First-principles data

Formula  Symmetry  Case  Theory  Remark  Result
HRhS2  #31  two-dimensional structure, number of layers: 2  rVV10  -  ionization energy 5.5 eV
LaO3Y  #148  Zr-on-Y substitution (ZrY), site fraction 1/6  HSE06  -  calculated largest spacing between adjacent energy levels near the Fermi level 4.890 eV; calculated E_LUMO − E_HOMO 0.126 eV; M_tot per cell 1 Bohr magnetons; highest spin moment of any atom 0.135 Bohr magnetons
ordered Ga0.6Al0.4As  #119  (100) surface plane, slab thickness = 8.0 Å  r2SCAN  -  E_vac − E_CBM 4.0 eV
Cs2ZnPo2  C2/c  -  HSE06  -  calculated largest spacing between adjacent energy levels near the Fermi level 2.044 eV; calculated E_LUMO − E_HOMO 2.044 eV
Pb4SSe4Sn  #87  (100) surface plane, slab thickness = 9.5 Å  LDA  -  ionization energy 4.7 eV
CrHf2Si2  #127  -  SevenNet-0 (machine-learned potential)  doubtful: the cell is unstable against strain in DFT  G_Hill 55.47 GPa; modulus of elasticity (Hill average) 148.9 GPa; c11 210.9 GPa; c12 122.9 GPa; c13 133.5 GPa; c33 213.5 GPa
Al8FeRh2  #71  (001) surface plane, slab thickness = 5.3 Å  r2SCAN  not the ground state; doubtful  magnetic moment 0.1 μB/atom
Cd4S7Zn3  #44  Sb-on-S substitution (SbS) (site 4 of 7), site fraction 1/14  AM05  -  calculated largest spacing between adjacent energy levels near the Fermi level 0.712 eV; calculated E_LUMO − E_HOMO 0.000 eV
Ba2PSb2Sc2  #139  -  PBEsol  -  D(E) averaged from about 0.4 eV below to about 0.4 eV above E_F 0.800 states/eV per atom
alpha-Pt2Si  -  Sb-on-Pt substitution (SbPt), with 25% antimony  OFR2  -  D(E) averaged from about 0.4 eV below to about 0.4 eV above E_F 0.411 states/eV per atom
Pt2Se3  #12  neutral native Se interstitial (Se_i), supercell of 30 atoms  r2SCAN-L  -  D(E) averaged from about 0.4 eV below to about 0.4 eV above E_F 0.280 states/eV per atom
C3W4  #166  -  rev-vdW-DF2  -  D(E) averaged from about 0.4 eV below to about 0.4 eV above E_F 0.497 states/eV per atom
Cs2PdSb2  #63  (010) surface plane, slab thickness = 22.6 Å  HLE17  -  ionization energy 2.9 eV
S8Sn2TiW  #12  neutral interstitial H (H_i), supercell of 24 atoms  r2SCAN  -  D(E) averaged from about 0.4 eV below to about 0.4 eV above E_F 0.351 states/eV per atom
ordered Cd0.375Hg0.25Zn0.375S  #156  neutral native Cd interstitial (Cd_i), supercell of 48 atoms  HSE06  -  maximum host-atom displacement 2.020 Å
φ-AgIn2  I4/mcm  (100) surface, 13.6 Å film  vdW-DF-cx  -  workfunction 3.9 eV
CuGa2Hf6  #189  Ge-on-Ga substitution (GeGa), site fraction 1/6  MS1  doubtful: it includes the strain energy of another functional's geometry  substitutional energy -0.6 eV
V2Ru  P-3m1  -  OFR2  -  D(E) averaged from about 0.2 eV below to about 0.2 eV above E_F 0.554 states/eV per atom
Br4Rb  #1  Ba-on-Rb substitution (BaRb) (9-fold site), site fraction 1/6  B1WC  doubtful  calculated largest spacing between adjacent energy levels near the Fermi level 1.147 eV
Co5Si  P4/mmm  -  PBEsol  -  volume per atom 10 Å³ per atom
Cd3Mg3S5Se  #6  neutral Mg vacancy defect (VMg) (site 1 of 3), supercell of 24 atoms  HSE06  -  calculated largest spacing between adjacent energy levels near the Fermi level 1.633 eV; calculated E_LUMO − E_HOMO 0.000 eV; highest spin moment of any atom 0.441 Bohr magnetons
Cu3Pd  #194  (0001) surface plane, slab thickness = 8.4 Å  HISS  doubtful: it includes the strain energy of another functional's geometry  E_surf 1.3 J/m^2
Ga4Sb2SnTe  #121  -  PBEsol  -  calculated E_LUMO − E_HOMO 0.053 eV
Au2CrPd  #123  neutral Pd vacancy defect (VPd), relative to the pure elements, supercell of 32 atoms  MS-PBEl  doubtful: it includes the strain energy of another functional's geometry  energy of formation 1.4 eV
Ti2Al2Hf2C5  R-3m  Si substituting for C (5-fold site), 1 in 15  GAM  doubtful: it includes the strain energy of another functional's geometry  substitutional energy 0.3 eV
Ni4Pd  -  slab cut parallel to the (110) plane, slab thickness ca. 8 Å, Miller indices {210} in the underlying cubic lattice, Co substitution at the outermost Ni positions  HSEsol  -  D(E) averaged from about 0.2 eV below to about 0.2 eV above E_F 0.249 states/eV per atom; spin polarization around the Fermi energy -16.14 %; highest spin moment of any atom 2.098 Bohr magnetons
GeMn2O4  #55  (010) surface plane, slab thickness = 9.3 Å  SevenNet-l3i5 (machine-learned potential)  not the ground state  E_surf 0.9 J/m^2
ordered Hg0.2Zn0.8S0.8Se0.2  #44  (100) surface plane, slab thickness = 3.9 Å  HSE06  -  calculated band gap 3.0 eV
BiFS  #62  two-dimensional structure, number of layers: 2  r2SCAN+D3(BJ)  -  ionization energy 6.3 eV
CuGe2Mg3Y3  #189  neutral Cu-on-Y antisite defect (CuY), supercell of 27 atoms  PBEsol  -  D(E) averaged from about 0.4 eV below to about 0.4 eV above E_F 0.359 states/eV per atom
Mg6Sc5Zr3  #38  -  SOGGA11  doubtful: the cell and its end members may not have kept one structure  ΔE_mix vs. I4/mmm Mg3Zr4 and I4/mmm Mg3Sc4 -14.30 meV atom⁻¹
cubic La2O3  Ia-3  Cd substituting for La (site 1 of 2), 1 in 16  r2SCAN  -  M_tot per cell 1 Bohr magnetons; highest spin moment of any atom 0.139 Bohr magnetons